Computed values

* HgZnTeSe [P3m1]: Stillinger-Weber (force field) elastic tensor component C44 20.04 GPa, νH 0.346, polycrystalline longitudinal sound velocity 3.379 km s⁻¹, transverse wave speed cT in a polycrystalline solid 1.641 km s⁻¹, elastic-constant Debye temperature TD 181.5 K
* wurtzite aluminium arsenide [P63mc]: DFT (PBE) elastic tensor component C44 31.66 GPa
* GeSi4C [P3m1]: PET-OMat-S (machine-learned potential) elastic tensor component C44 56.00 GPa, νH 0.250, Vickers hardness HV from an empirical formula 8.449 GPa, polycrystalline longitudinal sound velocity 7.297 km s⁻¹, transverse wave speed cT in a polycrystalline solid 4.213 km s⁻¹, elastic-constant Debye temperature TD 538.5 K
* In2PSb [P3m1]: PET-OMat-S (machine-learned potential) elastic tensor component C44 16.29 GPa, νH 0.301, Vickers hardness HV from an empirical formula 3.052 GPa, polycrystalline longitudinal sound velocity 3.750 km s⁻¹, transverse wave speed cT in a polycrystalline solid 1.999 km s⁻¹, elastic-constant Debye temperature TD 210.8 K
* ScInAlGaO6 [R3]: MACE-MPA-0 (machine-learned potential) elastic tensor component C44 74.36 GPa, frequency of the highest optical mode at Γ in the computed cell 637.7 cm⁻¹, enthalpy of mixing ΔH_mix from the R3 end members ScInGa2O6 and ScInAl2O6 -2.479 meV per atom, νH 0.305, polycrystalline longitudinal sound velocity 7.400 km s⁻¹, transverse wave speed cT in a polycrystalline solid 3.920 km s⁻¹
* beta-tritin tetranitride [P63/m]: r2SCAN meta-GGA elastic tensor component C44 35.84 GPa, νH 0.362, Vickers hardness HV from an empirical formula 5.791 GPa, polycrystalline longitudinal sound velocity 5.491 km s⁻¹, transverse wave speed cT in a polycrystalline solid 2.555 km s⁻¹, elastic-constant Debye temperature TD 335.5 K [lab value: Sn3N4 (γ, spinel, Fd-3m): Vickers hardness = 11 GPa]
* BiSbSeTe2 [R3m]: PET-OMat-S+D3(BJ) (machine-learned potential) elastic tensor component C44 31.30 GPa, νH 0.285
* YGaO3 [R32]: r2SCAN meta-GGA elastic tensor component C44 63.13 GPa, νH 0.332, polycrystalline longitudinal sound velocity 6.885 km s⁻¹, transverse wave speed cT in a polycrystalline solid 3.455 km s⁻¹, elastic-constant Debye temperature TD 503.5 K
* W3Ge2Si4 [I4/mmm]: PET-OMat-S (machine-learned potential) elastic tensor component C44 149.0 GPa, νH 0.209
* Ta6CN2 [P-31m]: PET-OMat-S (machine-learned potential) elastic tensor component C44 139.7 GPa, νH 0.316, polycrystalline longitudinal sound velocity 5.316 km s⁻¹, transverse wave speed cT in a polycrystalline solid 2.757 km s⁻¹, elastic-constant Debye temperature TD 384.4 K
* Mg4Ti2SiGeO12 [R3]: SevenNet-l3i5+D3(BJ) (machine-learned potential) elastic tensor component C44 78.40 GPa, frequency of the highest optical mode at Γ in the computed cell 772.3 cm⁻¹
* TaN [I41md]: r2SCAN meta-GGA elastic tensor component C44 248.7 GPa, νH 0.199, polycrystalline longitudinal sound velocity 6.920 km s⁻¹, transverse wave speed cT in a polycrystalline solid 4.243 km s⁻¹, elastic-constant Debye temperature TD 631.4 K